Task: estimate the DFT-HSE06 result for Al₁₂CaO₁₉ [P6₃mc].
Answer: computed minimum direct band gap 6.39 eV and computed SOC-corrected band gap 6.39 eV

Q: What does DFT-HSE06 give for ZrSmF₇ [P2₁] (remark: 4f levels left out)?
A: The computed minimum direct band gap is 8.46 eV.

Task: estimate the DFT-HSE06 result for AlInZnTe₄ [I-4].
Answer: computed minimum direct band gap 1.95 eV, computed SOC-corrected band gap 1.58 eV and computed E_g^dir (with SOC) 1.65 eV

Task: estimate the r2SCAN+rVV10 result for Tl₄TeIF [P2₁/m].
Answer: computed minimum direct band gap 1.56 eV and computed SOC-corrected band gap 0.85 eV

Q: What does DFT-HSE06 give for Rb3Cu2MgCl9 [P-3m1]?
A: The computed minimum direct band gap is 1.10 eV.

Task: estimate the DFT-HSE06 result for C₉H₁₈Cl₂N₆OS [P-1].
Answer: computed minimum direct band gap 3.43 eV and computed SOC-corrected band gap 3.36 eV

Task: estimate the DFT-HSE06 result for potassium sodalite (Al₃K₄Si₃O₁₂Cl).
Answer: computed minimum direct band gap 6.30 eV and computed SOC-corrected band gap 6.30 eV

Q: What does r2SCAN+rVV10 give for PaTlCsBr₆ [P-31c]?
A: The computed minimum direct band gap is 1.20 eV and the computed SOC-corrected band gap is 0.91 eV.

Task: estimate the r2SCAN+rVV10 result for C2H10N2O12S4Zn3 [C2/c].
Answer: computed minimum direct band gap 5.14 eV

Task: estimate the DFT-HSE06 result for CaHF [F-43m].
Answer: computed minimum direct band gap 6.61 eV and computed SOC-corrected band gap 6.18 eV

Task: estimate the DFT-HSE06 result for V₂ZrBaO₈ [C2/m].
Answer: computed minimum direct band gap 4.62 eV and computed SOC-corrected band gap 4.55 eV

Task: estimate the r2SCAN+rVV10 result for GdHBrF [R-3m].
Answer: computed minimum direct band gap 3.56 eV